Calculated properties

PBEsol predicts that B_C (site 2 of 6) in SnSi5C6 (P3m1) (substitution level 1/24) has a computed maximum bandgap in the neighbourhood of the Fermi energy of 0.872 eV and a computed E_LUMO − E_HOMO of 0.000 eV.
rev-vdW-DF2 gives Sb_Se (next to 3 W) in SnWSe4 (P-6m2) (dopant: Sb, 6.25%) a unit cell dimension a of 3.553 Å, a c-axis lattice parameter of 12.57 Å, a mean distance between the dopant and its 3 nearest neighbours of 2.804 Å and a lattice volume change on a per-atom basis of -1.083 %.
PET-OMAD-S (machine-learned potential) gives a (001) slab of cassiterite (tin dioxide) (8.0 Å thick film) a γ_surf of 2.0 J/m².
PBEsol predicts that a (100) slab of VWO4 (Cmmm) (6.6 Å thick film) (remark: not the ground state) has a N(E) within ~0.2 eV of EF of 0.347 states/eV per atom, a spin polarisation of the electronic states near the Fermi level of 41.23 % and a maximum local spin moment of 0.856 Bohr magnetons.
PBEsol predicts that Ni_Mn in manganese antimonide (P63/mmc) (substitution level 1/16) has a N(E) within ~0.4 eV of EF of 0.815 states/eV per atom, a spin polarisation of the electronic states near the Fermi level of -29.82 %, a total spin moment ms of the cell of 40.9 Bohr magnetons and a maximum local spin moment of 2.824 Bohr magnetons.
r2SCAN gives Ag_Cd (next to 4 Se) in Cd5Se4Te (Cm) (substitution level 1/15) (remark: doubtful: it includes the strain energy of another functional's geometry) a substitution energy of 1.9 eV.
HSE06@PBE gives ZnMgTe2 (Pmn21) a computed maximum bandgap in the neighbourhood of the Fermi energy of 2.430 eV and a computed E_LUMO − E_HOMO of 2.430 eV.
PBE gives the (10-10) surface of ScHf3 (P63/mmc) (11.1 Å film) an E_vac − EF of 3.6 eV.
LDA predicts that Al_Sn (site 4 of 4) in Sn4S5Te3 (Cm) (dopant: Al, 25%) has a N(E) within ~0.4 eV of EF of 0.370 states/eV per atom.
MACE-MPA-0 (machine-learned potential) gives Hf substituting for Nb in NbAs (I41md) (1 in 18) a substitution energy of -0.5 eV.
WC predicts that a (001) slab of B20 cobalt monogermanide (P213) (9.3 Å thick film) (remark: doubtful: it includes the strain energy of another functional's geometry) has a γ_surf of 1.6 J/m².
PBEsol gives the (001) surface of LiAgF4 (P21/c) (4.0 Å film) an electron affinity χ of 6.5 eV.
LDA predicts that neutral V_F (3-fold site) in magnesium fluoride (Imma) (cell size N_atoms = 24) has a total spin moment ms of the cell of 1 Bohr magnetons and a maximum local spin moment of 0.038 Bohr magnetons.
LDA predicts that a two-dimensional crystal of scandium(III) telluride (R-3m) (2-layer) has an electron affinity χ of 5.1 eV.
rev-vdW-DF2 predicts that a two-dimensional crystal of VSeTe (P-3m1) (2-layer) has a DOS at EF of 0.194 states/eV per atom, a spin polarisation of the electronic states near the Fermi level of -51.76 % and a maximum local spin moment of 0.851 Bohr magnetons.
r2SCAN predicts that Pb_Hf in Ti4HfN5 (R-3m) (substitution level 1/4) (remark: doubtful) has a substitution energy of 8.1 eV.
LDA gives a (110) slab of NiPtMn2 (Pmmm) (6.2 Å thick film) (remark: doubtful) an average nearest-neighbor distance ⟨dNN⟩ of 2.263 Å, a slab thickness between the outermost nuclei of 4.128 Å and a separation of the closest pair of atoms of 2.053 Å.
vdW-DF-C09 predicts that AlInO3 (Cm) (remark: doubtful) has a hole effective mass mh* harmonically averaged over directions of 3.284 m_e.
PBE+D3(BJ) gives a (11-20) slab of PbSiC2 (P3m1) (3.4 Å thick film) (remark: doubtful: it includes the strain energy of another functional's geometry) a γ_surf of 1.1 J/m².
PBE+D3(BJ) gives TaNbO4 (Cm) a N(E) within ~0.2 eV of EF of 0.558 states/eV per atom.
LDA gives the (0001) surface of ZnAg3 (P63/mmc) (4.6 Å film) (remark: doubtful: it includes the strain energy of another functional's geometry) a γ_surf of 1.1 J/m².
vdW-DF predicts that NbTiSrBaO6 (Pmmm) (remark: doubtful: it includes the strain energy of another functional's geometry) has an energy of mixing ΔE_mix (reference states: Sr2TiNbO6 and Ba2TiNbO6, both in space group P4/mmm) of 3.323 meV/atom.
LDA gives a (11-20) slab of wurtzite indium antimonide (P63mc) (9.1 Å thick film) a γ_surf of 0.5 J/m².
r2SCAN gives Bi_Ca in Ti2CaSrO6 (I-42m) (substitution level 1/4) a unit cell dimension a of 5.446 Å, a c-axis lattice parameter of 7.855 Å, a mean distance between the dopant and its 8 nearest neighbours of 2.557 Å and a lattice volume change on a per-atom basis of 0.876 %.